DFT results

Y₂Ni₄AlSi₃ (P4̄m2) by DFT-PBEsol → E_form -0.88 eV atom⁻¹
AlBSb₂ (R3m) by optB86b-vdW (remark: doubtful: it includes the strain energy of another functional's geometry) → E_form 0.31 eV atom⁻¹
InB4N2Sb3 (R3m) by rev-vdW-DF2 → E_form 0.58 eV atom⁻¹
Ta4RhIn (I422) by optB86b-vdW → E_form 0.14 eV atom⁻¹